Simulation summary

DFT-r2SCAN predicts that KGd2CuMo4O16 in C2/c has an electron effective mass at 6° from the normal to the bc plane of 3.5 m₀, an effective mass of electrons at an angle of 6° to the crystallographic c axis of 5.4 m₀ and an electron effective mass m$_{e}$* along the b direction of 5.6 m₀.
DFT-r2SCAN predicts that AgBiVO5 in C2/c has an imaginary dielectric function ε$_{2}$ (interband only) at 0.5 eV of 4.5, an imaginary dielectric function ε$_{2}$ (interband only) at 0.75 eV of 2.5, an imaginary dielectric function ε$_{2}$ (interband only) at 1 eV of 2.8, an imaginary dielectric function ε$_{2}$ (interband only) at 1.25 eV of 1.4, an imaginary dielectric function ε$_{2}$ (interband only) at 1.5 eV of 1.3 and an imaginary dielectric function ε$_{2}$ (interband only) at 2 eV of 0.94.
DFT-r2SCAN gives tetragonal Y$_{2}$HfInN in P4/mmm a density of states at the Fermi energy including spin-orbit interaction of 0.56 per eV per atom.
DFT-r2SCAN gives Y3Zn3Ge2 in Cmcm a volume-normalised absorption cross-section of a small spherical particle in water over 400–700 nm of 17 μm²/μm³ and a volume-normalised absorption cross-section of a small spherical particle in water over 700–1350 nm of 6.3 μm²/μm³.
r2SCAN+rVV10 predicts that monoclinic Rb$_{3}$Ag$_{2}$CeBr$_{9}$ in C2/m has a V/N of 33.8 Å³/atom.
r2SCAN+rVV10 predicts that Cs2ZnTe2 in Ibam has an energy above hull (E$_{hull}$) of 0.0 meV per atom, a cohesive energy (E$_{coh}$) of 2.73 eV/atom, a volumetric mass density of 4.65 g/cm^3 and a formation enthalpy with spin-orbit coupling of -1.075 eV/atom.
DFT-r2SCAN predicts that Sr2MnPt4Si3 in P-4m2 has a partial DOS of Sr 4d states at E$_{F}$ per eV and Sr atom of 0.34, a partial DOS of Mn 3d states at E$_{F}$ per eV and Mn atom of 0.14, a partial DOS of Pt 5d states at E$_{F}$ per eV and Pt atom of 0.24 and a partial DOS of Si 3p states at E$_{F}$ per eV and Si atom of 0.46.
DFT-r2SCAN gives orthorhombic TiNiP$_{2}$ in Pnma a principal EFG component V$_{zz}$ at the Ti site of -1.02 ×10²¹ V/m², an asymmetry parameter of the electric field gradient at Ti of 0.97, a magnitude of the Ti quadrupole coupling constant of 6.08 MHz, a highest ν$_{NQR}$(Ti) of 1.17 MHz, a principal EFG component V$_{zz}$ at the Ni site of 2.75 ×10²¹ V/m² and an asymmetry parameter of the electric field gradient at Ni of 0.89.
DFT-r2SCAN gives monoclinic SrY$_{2}$Ni$_{4}$Ga$_{2}$ in C2/m an elastic stiffness constant C$_{46}$ of 12.5 GPa.
DFT-HSE06 predicts that monoclinic MnF$_{3}$ (manganic fluoride) in C2/c has a calculated E$_{gap}$ of 2.38 eV.
r2SCAN+U gives monoclinic CsTl$_{2}$FeF$_{6}$ in P2$_{1}$/c a per-atom electron population of the occupied Cs(5p) states of 5.9, an occupied Cs 5p band centre relative to the VBM of -6.01 eV, a per-atom electron population of the occupied Tl(6s) states of 1.9, an occupied Tl 6s band centre relative to the VBM of -2.02 eV, a per-atom electron population of the occupied Tl(6p) states of 0.4 and an occupied Tl 6p band centre relative to the VBM of -2.82 eV.
r2SCAN+U gives monoclinic Bi$_{2}$FeTiO$_{6}$ in P2$_{1}$/c an effective mass of electrons of 0.99 m₀.